crystal, symmetry, case, theory, electron effective mass [m_e]
Ga5AlP3As3, Cm, +1% uniaxial strain along [100], PBEsol, 0.10
tetragonal SrPbSn2O6, I4mm, -, PBE, 0.22
Al2Ge2O5, P-3m1, on the lattice of Sc2Ge2O5, rev-vdW-DF2, 0.26
rhombohedral ScGaAl2O6, R3, uniaxial strain ∥ [0001]: +0.5%, PBEsol, 0.46